compound & space group & case & functional & remark & E$_{f}$ [eV] \\
\hline
Fe2 O9 Sn1 Sr3 & P$\bar{3}$, No. 147 & neutral Sr vacancy (VSr) (site 1 of 2), 45-atom simulation cell, with respect to the elemental phases & DFT (r2SCAN) & - & 8.99 \\
Y3AlO6 & R-3 & neutral Y vacancy, 40-atom cell, from the pure elements & DFT (r2SCAN) & - & 13.91 \\
Hf1 Se6 Te2 Zr3 & P3m1, No. 156 & neutral Se vacancy (VSe) (site 2 of 6), 36-atom simulation cell, with respect to the elemental phases & optB88-vdW & doubtful: it includes the strain energy of another functional's geometry & 3.93 \\
La8 P3 Se5 & R$\bar{3}$m, No. 166 & neutral Se vacancy (VSe) (site 3 of 3), 32-atom simulation cell, with respect to the elemental phases & DFT (r2SCAN) & - & 5.03 \\
Al4 As1 In1 P4 & R3m, No. 160 & neutral antisite In on the Al sublattice (InAl) (site 2 of 4), 40-atom simulation cell, with respect to the elemental phases & DFT (PBEsol) & - & 0.75 \\
Ag2 Bi1 Pd5 & C2/m, No. 12 & neutral antisite Bi on the Ag sublattice (BiAg), 32-atom simulation cell, with respect to the elemental phases & DFT (PBEsol) & - & -0.44 \\
ZrSnS3Se & C2/m & neutral S-on-Sn antisite (next to 6 S), 24-atom cell, from the pure elements & SCAN & doubtful: it includes the strain energy of another functional's geometry & 2.81 \\
Al1 Mo2 Ti3 & P4/mmm, No. 123 & neutral antisite Al on the Mo sublattice (AlMo), 24-atom simulation cell, with respect to the elemental phases & vdW-DF3-opt1 & doubtful: it includes the strain energy of another functional's geometry & -0.89 \\